Computed values

According to rev-vdW-DF2//r2SCAN+rVV10, the reaction Mo(CO)6 → Mo(CO)5* + CO at a full inhibitor layer of CF3COOH (bound by CF3COOH + OH* → C2O2F3* + H2O; 3.4 per nm²) on a-SiO$_2$ with an OH site density of 4.1 sites/nm² (1.45 nm² surface unit cell) (remark: not checked against measurements; an unconfirmed saddle; one patch of a glass that a learned potential made; the slab has a lower form) has an energy of the transition state with respect to the separated reactants of 1.37 eV, an E$_{TS}$ − E$_{IS}$, with the adsorbed state as initial state (IS) of 1.82 eV and an inhibitor-induced shift in transition-state energy (inhibited minus uninhibited surface, each at its best site) of 0.85 eV.